formula & case & theory & remark & result \\
\hline
bare Mo(110) slab & C atom (bonded to H and 2 C, and to 3 Mo of the surface; one of 2 alike) of intact adsorbed (benzene)(1,3-cyclohexadiene)ruthenium, adsorbate coverage of 0.89 per nm² & r2SCAN ΔSCF on r2SCAN+rVV10 geometries & not checked against measurements; partly dissociated, with a bond stretched by over 18% & core-level C 1s binding-energy shift (relative to C bonded to H, 2 C and Ru in gaseous Ru(C6H6)(chd), 1.41, 1.42 and 2.24 Å from its heavy neighbours, after adding the adsorbate-free surface's work function) -1.24 eV; initial-state part of the C 1s shift (relative to C bonded to H, 2 C and Ru in gaseous Ru(C6H6)(chd), 1.41, 1.42 and 2.24 Å from its heavy neighbours, after adding the adsorbate-free surface's work function) 1.32 eV; final-state (screening) part of the C 1s shift (relative to C bonded to H, 2 C and Ru in gaseous Ru(C6H6)(chd), 1.41, 1.42 and 2.24 Å from its heavy neighbours, after adding the adsorbate-free surface's work function) -2.56 eV \\
α-cristobalite SiO2(101) with 4.9 single silanols per nm² & C atom (in C6H19AlN3; bonded to 3 H and N; C-N 1.44 Å; one of 4 alike) of reacted Al(NMe2)3 (turned into C6H19AlN3 (with H from the slab, on O)), coverage 0.61 per nm² & r2SCAN ΔSCF on r2SCAN+rVV10 geometries & not checked against measurements; other products may be lower & C 1s core-level shift vs. C bonded to 3 H and N in gaseous tris(dimethylamido)aluminum 0.14 eV; initial-state part of the C 1s shift (relative to C bonded to 3 H and N in gaseous Al(NMe2)3) 0.62 eV; final-state (screening) part of the C 1s shift (relative to C bonded to 3 H and N in gaseous Al(NMe2)3) -0.48 eV \\